Computed values

formula  system  theory  remark  result
amorphous InGaZnO4 cooled from the melt at 3 K/ps  In atom (with a share of the trapped electrons; neighbours O at 2.10, 2.25, 2.42 and 2.45 Å; nearest metal Ga at 2.66 Å; 3.48 Å from the defect) at interstitial H (charge -1; as a hydroxyl; nearest metals Ga at 2.4 Å, Zn at 2.5 Å, Zn at 2.9 Å, Zn at 2.9 Å and Ga at 3.1 Å)  r²SCAN  such values missed their lab check, which had only other elements; a learned potential made the glass; metals trap two of the electrons, and in HSE06 such forms are almost never as stable as charge +1  C_Q (e²qQ/h) of ¹¹⁵In -349 MHz; ηQ 0.74
a-InGaZnO (In:Ga:Zn = 2:1:1)  In atom (bonded to 5 O; to 6 O without the defect; 2.28 Å from the defect) at an O vacancy (charge +2; the missing O was bonded to 1 In, 1 Ga and 1 Zn; nearest metals Ga at 2.1 Å, Zn at 2.1 Å, In at 2.3 Å, In at 3.7 Å and In at 3.8 Å)  r²SCAN  such values missed their lab check, which had only other elements; a learned potential made the glass  C_Q (e²qQ/h) of ¹¹⁵In 334 MHz; ηQ 0.78
amorphous form of In2O3  In atom (bonded to 6 O at 2.09 to 2.60 Å), pristine structure from quench run 4  HSE06 on r2SCAN geometries  such values missed their lab check, which had only other elements; a learned potential made the glass  C_Q (e²qQ/h) of ¹¹⁵In 171 MHz
a-InGaZnO (In:Ga:Zn = 3:2:1)  In atom (bonded to 6 O; 3.79 Å from the defect) at an O vacancy (charge 0; the missing O was bonded to 2 In and 1 Zn; nearest metals In at 1.6 Å, In at 2.3 Å, Ga at 2.8 Å, Zn at 2.9 Å and Ga at 3.4 Å)  r²SCAN  such values missed their lab check, which had only other elements; a learned potential made the glass  C_Q (e²qQ/h) of ¹¹⁵In -203 MHz; ηQ 0.54
amorphous In-Ga oxide (In:Ga = 3:1)  In atom (bonded to 6 O; 3.21 Å from the defect) at an O vacancy (charge +2; the missing O was bonded to 1 In and 2 Ga; nearest metals Ga at 2.0 Å, Ga at 2.1 Å, In at 2.2 Å, Ga at 3.2 Å and In at 3.2 Å)  LAK on r2SCAN geometries  such values missed their lab check, which had only other elements; a learned potential made the glass  C_Q (e²qQ/h) of ¹¹⁵In -240 MHz
amorphous In-Ga-Zn oxide (In:Ga:Zn = 10:1:1)  In atom (neighbours O at 2.14, 2.19, 2.19, 2.21 and 2.28 Å; H at 1.82 Å; nearest metal Ga at 3.12 Å; 1.82 Å from the defect) at interstitial H (charge -1; as H on metal; nearest metals In at 1.8 Å, In at 2.1 Å, In at 2.9 Å, In at 2.9 Å and In at 3.2 Å)  r²SCAN  such values missed their lab check, which had only other elements; a learned potential made the glass; usually not the lowest form at this charge  C_Q (e²qQ/h) of ¹¹⁵In -243 MHz; ηQ 0.45
a-InGaZnO (In:Ga:Zn = 2:2:1)  In atom (bonded to 5 O at 2.06 to 2.20 Å) (the lower in coupling of 2 such), pristine structure from quench run 5  HSE06 on r2SCAN geometries  such values missed their lab check, which had only other elements; a learned potential made the glass  C_Q (e²qQ/h) of ¹¹⁵In -198 MHz
amorphous In-Zn-O with In:Zn = 2:1  In atom (bonded to 6 O; to 5 O without the defect; 2.65 Å from the defect) at interstitial H (charge -1; as a hydroxyl; nearest metals Zn at 2.6 Å, In at 2.7 Å, In at 2.8 Å, Zn at 2.9 Å and In at 3.1 Å)  LAK on r2SCAN geometries  such values missed their lab check, which had only other elements; a learned potential made the glass; it may ionize in a larger cell; metals trap two of the electrons, and in HSE06 such forms are almost never as stable as charge +1  C_Q (e²qQ/h) of ¹¹⁵In -317 MHz
amorphous In-Ga-O with In:Ga = 2:1  In atom (bonded to 5 O; 3.72 Å from the defect) at interstitial H (charge -1; as H on metal; nearest metals In at 1.8 Å, In at 2.2 Å, In at 2.5 Å, In at 3.0 Å and In at 3.2 Å)  r²SCAN  such values missed their lab check, which had only other elements; a learned potential made the glass; usually not the lowest form at this charge; includes a lasting rearrangement of the glass  C_Q (e²qQ/h) of ¹¹⁵In -210 MHz; ηQ 0.69
amorphous In-Ga-O with In:Ga = 1:1  In atom (bonded to 4 O; 1.82 Å from the defect) at an O vacancy holding one H (charge -1; as H on metal; the missing O was bonded to 3 In and 1 Ga; nearest metals Ga at 1.7 Å, In at 1.8 Å, In at 2.5 Å, Ga at 3.6 Å and Ga at 3.7 Å)  LAK on r2SCAN geometries  such values missed their lab check, which had only other elements; a learned potential made the glass; metals trap two of the electrons, and in HSE06 such forms are almost never as stable as charge +1  C_Q (e²qQ/h) of ¹¹⁵In 300 MHz
a-InGaZnO (In:Ga:Zn = 2:1:3)  In atom (bonded to 5 O and 1 H; to 6 O without the defect; 1.95 Å from the defect) at an O vacancy holding one H (charge +1; as H on metal; the missing O was bonded to 2 In and 1 Zn; nearest metals Zn at 1.8 Å, In at 2.0 Å, In at 2.3 Å, In at 3.3 Å and Zn at 3.5 Å)  LAK on r2SCAN geometries  such values missed their lab check, which had only other elements; a learned potential made the glass  C_Q (e²qQ/h) of ¹¹⁵In 227 MHz
a-InGaZnO (In:Ga:Zn = 1:1:2)  In atom (bonded to 4 O; to 5 O without the defect; 3.23 Å from the defect) at interstitial H (charge +1; as a hydroxyl; nearest metals Zn at 2.3 Å, Ga at 2.4 Å, Ga at 2.7 Å, Zn at 2.9 Å and Zn at 3.1 Å)  LAK on r2SCAN geometries  such values missed their lab check, which had only other elements; a learned potential made the glass; includes a lasting rearrangement of the glass  C_Q (e²qQ/h) of ¹¹⁵In 193 MHz